DFT results

Calculations on the scheelite-type HfGeO4(103)/trigonal CaCd2Sb2(10-11) heterojunction with r2SCAN+rVV10 with HSE06 band edges yield a barrier height for holes going from HfGeO4 to CaCd2Sb2 of -3.34 eV and a barrier height for electrons going from CaCd2Sb2 to HfGeO4 of 2.32 eV. Calculations on I-42d ZnGeAs2(100) on I-4 Cu2ZnSnS4(100) with r2SCAN+rVV10 with HSE06 band edges yield a barrier height for holes going from ZnGeAs2 to Cu2ZnSnS4 of 0.538 eV and a barrier height for electrons going from Cu2ZnSnS4 to ZnGeAs2 of 0.230 eV. Calculations on the cubic BP(100)/hexagonal AlN(10-10) heterojunction, lattice match 3 with r2SCAN+rVV10 with HSE06 band edges yield a barrier height for holes going from BP to AlN of 2.11 eV and a barrier height for electrons going from AlN to BP of -1.58 eV. Calculations on the zircon-type CaCrO4(100)/monoclinic HgCdO2(100) heterojunction with r2SCAN+rVV10 with HSE06 band edges yield a barrier height for holes going from CaCrO4 to HgCdO2 of -1.58 eV and a barrier height for electrons going from HgCdO2 to CaCrO4 of 0.133 eV. Calculations on Ia-3 Lu2O3(100) on P-421m AgYTe2(001) with r2SCAN+rVV10 with HSE06 band edges yield a barrier height for holes going from Lu2O3 to AgYTe2 of -3.40 eV and a barrier height for electrons going from AgYTe2 to Lu2O3 of 0.883 eV. With r2SCAN+rVV10 with HSE06 band edges, we obtain for Ia-3 Pr2O3(100) on I-4 Cu2ZnSnS4(100) (remark: 4f levels left out) a barrier height for holes going from Pr2O3 to Cu2ZnSnS4 of -1.32 eV and a barrier height for electrons going from Cu2ZnSnS4 to Pr2O3 of 2.39 eV. With r2SCAN+rVV10 with HSE06 band edges, we obtain for the cubic CsPbBr3(100)/cubic Si(100) heterojunction a barrier height for holes going from CsPbBr3 to Si of -0.264 eV and a barrier height for electrons going from Si to CsPbBr3 of -0.357 eV. Calculations on the hexagonal MoSe2(0001)/orthorhombic LaYO3(100) heterojunction with r2SCAN+rVV10 with HSE06 band edges yield a barrier height for holes going from MoSe2 to LaYO3 of 1.20 eV and a barrier height for electrons going from LaYO3 to MoSe2 of -3.75 eV. Calculations on the tetragonal Ga2Te5(121)/zinc-blende ZnTe(100) heterojunction with r2SCAN+rVV10 with HSE06 band edges yield a barrier height for holes going from Ga2Te5 to ZnTe of -0.590 eV and a barrier height for electrons going from ZnTe to Ga2Te5 of -1.13 eV. With r2SCAN+rVV10 with HSE06 band edges, we obtain for the monoclinic As2Se3(010)/tetragonal Ba2CaWO6(112) heterojunction a barrier height for holes going from As2Se3 to Ba2CaWO6 of 2.28 eV and a barrier height for electrons going from Ba2CaWO6 to As2Se3 of 0.00460 eV. Calculations on the orthorhombic NiFe2O4(100) [spinel (110)]/cubic GaAs(110) heterojunction with r2SCAN+rVV10 with HSE06 band edges yield a barrier height for holes going from NiFe2O4 to GaAs of -1.51 eV and a barrier height for electrons going from GaAs to NiFe2O4 of -0.306 eV. Calculations on the monoclinic Ta2O5(100)/rhombohedral AlF3(0001) heterojunction with r2SCAN+rVV10 with HSE06 band edges yield a barrier height for holes going from Ta2O5 to AlF3 of 3.67 eV and a barrier height for electrons going from AlF3 to Ta2O5 of -2.39 eV. Calculations on the cubic RbAu(110)/InSe(0001) (P63/mmc) heterojunction with r2SCAN+rVV10 with HSE06 band edges yield a barrier height for holes going from RbAu to InSe of 2.00 eV and a barrier height for electrons going from InSe to RbAu of 1.06 eV. With r2SCAN+rVV10 with HSE06 band edges, we obtain for the fergusonite NdNbO4(010)/monoclinic HfSe3(101) heterojunction (remark: 4f levels left out) a barrier height for holes going from NdNbO4 to HfSe3 of -3.34 eV and a barrier height for electrons going from HfSe3 to NdNbO4 of 1.02 eV. Calculations on the orthorhombic Sr2Ge(100)/orthorhombic Sr2Si(100) heterojunction, lattice match 2 with r2SCAN+rVV10 with HSE06 band edges yield a barrier height for holes going from Sr2Ge to Sr2Si of 0.100 eV and a barrier height for electrons going from Sr2Si to Sr2Ge of 0.0918 eV. With r2SCAN+rVV10 with HSE06 band edges, we obtain for the rock-salt KH(110)/tetragonal SnO2(100) heterojunction a barrier height for holes going from KH to SnO2 of 1.53 eV and a barrier height for electrons going from SnO2 to KH of 3.18 eV.